Task: estimate the r2SCAN+rVV10 result for the etch step (*Si)3SiI + HI(g) → (*Si)2SiI2 + *SiH (HI breaking the Si-Si back bond) on Si(111), with one H on each top Si atom (1.15 nm² cell).
Answer: ZPE correction to the activation energy from the adsorbed state -0.01 eV, ZPE(TS) − ZPE(separated reactants) 0.01 eV, ΔZPE for reactant adsorption 0.02 eV and vibrational zero-point correction to the product energy with respect to the infinitely separated reactants 0.07 eV

Q: What does r2SCAN+rVV10 give for the reaction SiH3* → SiH2* + H* (further dissociation; following SiH3(NiPr2) → SiH3* + NiPr2*; the grafted Si is bonded to one N of the surface) on bare β-Si3N4(0001) (1.50 nm² cell)?
A: The zero-point vibrational energy correction to the activation barrier is 0.00 eV and the zero-point correction to the reaction energy is 0.03 eV.